First-principles data

When Hf3Ni2AuZn3 [P-62m] is calculated with r2SCAN, the density of states at the Fermi energy including spin-orbit interaction is 0.56 per eV per atom.

When Ra3Sc2UO9 [P-3m1] is calculated with r2SCAN, the principal EFG component V_zz at the Sc site is 0.54 ×10²¹ V/m², the Sc-site field-gradient asymmetry parameter is 0.00, the magnitude of the Sc quadrupole coupling constant is 2.88 MHz, the highest-frequency Sc NQR line is 0.618 MHz, the principal EFG component V_zz at the U site is -0.21 ×10²¹ V/m² and the U-site field-gradient asymmetry parameter is 0.00.

When Tl2CaSnO6 [R3, No. 146] is calculated with r2SCAN, the principal EFG component V_zz at the Ca site is 1.13 ×10²¹ V/m², the Ca-site field-gradient asymmetry parameter is 0.00, the magnitude of the Ca quadrupole coupling constant is 1.11 MHz, the highest-frequency Ca NQR line is 0.239 MHz, the principal EFG component V_zz at the Sn site is 1.09 ×10²¹ V/m² and the Sn-site field-gradient asymmetry parameter is 0.00.

When CaLa2MgRu [P4/mmm, No. 123] is calculated with r2SCAN, the wavelength of the dip in R(λ) is 390 nm and the reflectivity at the dip is 39 %.